Q: What does r²SCAN give for CdZn2Se2S (No. 9)?
A: The electron band mass is 0.13 m_e.

Task: estimate the r2SCAN+D3(BJ)-ATM result for ordered Sr0.75Ca0.25Cl2 (No. 139) (remark: doubtful).
Answer: electron band mass 0.69 m_e